Calculated properties

Compound, Symmetry, Theory, Result, experimental value
Li2CaPaF8, "I-4, No. 82", HSE06, sizes of the largest moments within atomic spheres (Pa) 0.82 μB, -
Sr2MnO4, "P21/c, No. 14", HSE06, sizes of the largest moments within atomic spheres (Mn) 2.33 μB, "Sr2MnO4 (K2NiF4 type, I4/mmm): ordered moment = 2.42 μB (for Mn, along c, neutron diffraction)"
MnV4O12, C2, HSE06, sizes of the largest moments within atomic spheres (Mn) 2.54 μB, -
Ba3LaIr2O9, "P63/mmc, No. 194", HSE06, sizes of the largest moments within atomic spheres (Ir) 0.19 μB, -
RaIr2O6, P-31m, HSE06, sizes of the largest moments within atomic spheres (Ir) 0.71 μB, -
RaYCuFeO5, "P4mm, No. 99", HSE06, sizes of the largest moments within atomic spheres (Fe) 3.76 μB; sizes of the largest moments within atomic spheres (Cu) 0.67 μB; sizes of the largest moments within atomic spheres (O) 0.23 μB, -
CsMoO(P2O7), P21/c, HSE06, sizes of the largest moments within atomic spheres (Mo) 0.42 μB, -
BaYCuCoO5, "P4/nmm, No. 129", HSE06, sizes of the largest moments within atomic spheres (Co) 2.82 μB; sizes of the largest moments within atomic spheres (Cu) 0.68 μB; sizes of the largest moments within atomic spheres (O) 0.30 μB, -